[r2SCAN] Ce3Rh3Si2 (space group Pnma): calculated band gap = 0.0 eV
[r²SCAN+U] Fe2OCl2 (space group Fddd): ΔE to next VB (same spin) = 0.05 eV
[HSE06] K4Np3S8 (space group R-3m): calculated minimum direct energy gap = 2.52 eV
[r2SCAN] RuRh3 (space group P4/mmm): resistivity–mean free path product along the worst axis = 4.51 ×10⁻¹⁶ Ω m²
[r2SCAN] Zn2(PO4)(OH) (space group P-1): incompressibility = 78 GPa
[r2SCAN] Ba4ZrRu3O12 (space group R-3m): net magnetization = 0.0 μ_B/atom
[HSE06] Na3Tl3CrBr8 (space group C2/m): calculated band gap = 2.8 eV
[r2SCAN] SrAgGe2 (space group Pnma): average QTAIM atomic volume of Sr = 19.6 Å3, average QTAIM atomic volume of Ag = 22.8 Å3, average QTAIM atomic volume of Ge = 25.0 Å3
[r2SCAN] Sc4Ir2In5 (space group P2/m): average QTAIM atomic volume of Sc = 11.6 Å3, average QTAIM atomic volume of Ir = 25.0 Å3, average QTAIM atomic volume of In = 27.2 Å3
[r2SCAN] Sr2AgNpO6 (space group C2/m): formation energy relative to the convex hull = 48 meV/atom, energy of cohesion = 5.41 eV atom⁻¹, calculated density = 6.78 g/cm³, formation energy per atom including spin-orbit coupling = -2.649 eV atom⁻¹
[r2SCAN] Rh2HfGa (space group P4/mmm): Fermi-level DOS projected onto Rh 4d orbitals (per eV per Rh atom) = 0.27, Fermi-level DOS projected onto Hf 5d orbitals (per eV per Hf atom) = 0.29, Fermi-level DOS projected onto Ga 4s orbitals (per eV per Ga atom) = 0.097, Fermi-level DOS projected onto Ga 4p orbitals (per eV per Ga atom) = 0.16
[r²SCAN+rVV10 shifted to the HSE06 gap] Na2InPuBr8 (space group P2/m): 589 nm refractive index along an indicatrix axis inclined at 34° to a = 1.80, b-axis refractive index at 589 nm = 1.86, RI at 589 nm (37° from the c axis) = 1.88
[r²SCAN+rVV10 shifted to the HSE06 gap] KTlReBr6 (space group P-31c): calculated excess of the optical onset over the energy gap = 0.05 eV, absorption threshold for vertical transitions at α = 10 μm⁻¹ = 2.91 eV, α at 589 nm (direct transitions only) = 0.00 per μm, ideal solar cell efficiency for a 0.5 μm thick absorber with direct absorption only = 7.7 %
[r2SCAN] L12 CrPt3 (space group Pm-3m): second-order elastic constant C11 = 332 GPa, second-order elastic constant C12 = 189 GPa, second-order elastic constant C44 = 105 GPa
[r2SCAN] Li4CuO3 (space group Cc): ΔE to next VB (same spin) = 0.00 eV
[r²SCAN+rVV10] CuH3IO6·H2O (space group P212121): calculated minimum direct energy gap = 1.40 eV, calculated SOC-corrected band gap = 1.32 eV
[r2SCAN] HfNi5P2 (space group Immm): plasma frequency = 3.28 eV, rms Fermi velocity ⟨v_F²⟩^(1/2) = 2.69 ×10⁵ m/s, product of electrical resistivity ρ and carrier mean free path λ = 13.3 ×10⁻¹⁶ Ω m², smallest principal plasma frequency = 3.02 eV, max. plasma freq. = 3.44 eV, resistivity × MFP along the best axis = 12.2 ×10⁻¹⁶ Ω m²
[r2SCAN] schreibersite (Fe2NiP): average QTAIM atomic volume of Fe = 10.8 Å3, average QTAIM atomic volume of Ni = 10.1 Å3, average QTAIM atomic volume of P = 13.4 Å3
[r2SCAN] LiCaSnN (space group I4mm): Fermi-level DOS projected onto Ca 3d orbitals (per eV per Ca atom) = 0.14, Fermi-level DOS projected onto Sn 5s orbitals (per eV per Sn atom) = 0.041, Fermi-level DOS projected onto Sn 5p orbitals (per eV per Sn atom) = 0.41, Fermi-level DOS projected onto N 2p orbitals (per eV per N atom) = 0.17
[r2SCAN] Pd9AuSn2 (space group P4/mmm): Re(ε) at 633 nm = -8.8, imaginary part of the dielectric constant at a wavelength of 633 nm = 22
[r2SCAN] CaYAl4 (space group F-43m): formation energy = -0.5 eV atom⁻¹
[r2SCAN] NiPdPt2 (space group P4/mmm): mean Bader charge on nickel atoms = 0.50 e, mean Bader charge on palladium atoms = 0.09 e, mean Bader charge on platinum atoms = -0.30 e
[HSE06] AlSe2 (space group C2/m): calculated band gap = 1.7 eV
[r2SCAN] MnCoP2 (space group Pmc2_1): absolute value of the nuclear quadrupole coupling constant of cobalt = 16.8 MHz, highest pure quadrupole resonance frequency of cobalt = 3.52 MHz
[r2SCAN] Ni2Cu3 (space group R-3m): average spin moment per Ni atom including induced moments = 0.34 μB
[r2SCAN] Mg2Ni2Sn (space group Immm): lightness (L*) = 76, a* = 4, CIELAB b* = 0.00, CIELAB chroma C* = 4
[r2SCAN] RhNb3S6 (space group P-1): density of electronic states at εF = 0.25 per eV per atom
[r2SCAN] Ta2Ni4Zn3 (space group P-3m1): mean Bader charge on tantalum atoms = 1.21 e, mean Bader charge on nickel atoms = -0.61 e, mean Bader charge on zinc atoms = 0.01 e
[r²SCAN+rVV10] MgGa2SnAs4 (space group I-42m): energy separation ΔE to the next valence band = 0.00 eV
[r2SCAN] Cu2Au4Ga (space group I4/mmm): calculated band gap = 0.0 eV
[r2SCAN] NaBa3PaO6 (space group R-3c): n(O 2p) per atom summed over filled states = 5.1, normalized first moment of the occupied O 2p projected density of states about the VBM = -1.29 eV
[GW (G0W0@r²SCAN)] Sr2ScO3Cl (space group P4/nmm): calculated band gap = 6.1 eV